Simulation summary

Ge2Te3 (C2), (001) surface
functional: r2SCAN+rVV10
γ_surf: 0.14 J/m²

perovskite HoScO3, (121) surface
functional: r²SCAN
remark: 4f levels left out
valence band maximum below the vacuum level: 6.46 eV

MgMoN2 (P63/mmc)
functional: rev-vdW-DF2
density: 6.35 g cm⁻³
formation energy with respect to competing phases: -232 meV atom⁻¹

HfO2 (P4_2/nmc)
functional: r2SCAN+rVV10
density: 10.61 g cm⁻³
formation energy with respect to competing phases: 41 meV atom⁻¹
E_coh: 7.95 eV/atom
experiment: HfO2 (phase not stated): density = 10.2 g/cm³, cohesive energy = 7.98 eV per atom (atomization enthalpy at 298 K, from measured heats, thermochemical cycle)

CaAgGa6 (P4/mmm), (102) surface
functional: r²SCAN
γ_surf: 0.79 J/m²

Fe2Co3 (I4/mmm)
functional: r²SCAN
bulk modulus B0: 202 GPa

In2Te2Se (Cc)
functional: r2SCAN+rVV10
density: 5.52 g cm⁻³
formation energy with respect to competing phases: 11 meV atom⁻¹
E_coh: 3.09 eV/atom

YInTe3 (Ama2)
functional: r2SCAN+rVV10
magnetic moment: 0.00 μ_B/atom

SrY2O2 (I4/mmm), (103) surface
functional: GGA-PBEsol
γ_surf: 0.63 J/m²

Cu2SiSe3 (Cc), temperature: 600, bands: hse06, carriers: holes, doping: 19
functional: strained cells' levels (r2SCAN, without spin-orbit coupling)
hole deformation potential Ξh: 2.1 eV

Au3Si (I4/mmm)
functional: r²SCAN
magnetic moment: 0.00 μ_B/atom

SrAg2GeS4 (I-42m)
functional: r²SCAN
mean atomic volume: 22.6 Å³/atom

chalcopyrite CuAlTe2
functional: HSEsol
calculated minimum direct energy gap: 2.24 eV
density: 5.35 g cm⁻³
formation energy with respect to competing phases: -70 meV atom⁻¹
experiment: band gap = 2.06 eV, density = 5.5 g/cm³ (chalcopyrite)

PbSc2S4 (Pnma)
functional: HSE
calculated bandgap: 2.39 eV

AlGeO3 (P-31m)
functional: r²SCAN
density: 3.93 g cm⁻³
formation energy with respect to competing phases: 374 meV atom⁻¹
E_coh: 5.31 eV/atom

Pr3Nd2N4 (P-3m1), (0001) surface
functional: r²SCAN
γ_surf: 0.79 J/m²